crystal	symmetry	theory	Na-site bond length averaged over the 6 nearest neighbours [Å]
Na2PbHfSe4	P2/m, No. 10	PBEsol	3.030
RbNa2Tl3I6	C2/m	HSE06	3.341
LaNa2BiS4	P2/m, No. 10	r²SCAN	2.953